First-principles data

When the 193Ir Mössbauer effect in BaSrLa2Ir (P4/mmm, No. 123) is calculated with r2SCAN, the Ir Mössbauer shift δ (w.r.t. Ir metal) is 3.48 mm/s.
When the 193Ir Mössbauer effect in NaMgIrO4 (Imma, No. 74) is calculated with r2SCAN, the Ir Mössbauer shift δ (w.r.t. Ir metal) is 0.21 mm/s.
When the 193Ir Mössbauer spectrum of Fr2AgIrF6 (Fm-3m) is calculated with r2SCAN, the Ir Mössbauer shift δ (w.r.t. Ir metal) is -3.18 mm/s and the electric quadrupole splitting at the iridium nucleus is 0.00 mm/s.
When the 193Ir Mössbauer effect in V5W2Ir (I4/mmm, No. 139) is calculated with r2SCAN, the Ir Mössbauer shift δ (w.r.t. Ir metal) is 1.84 mm/s.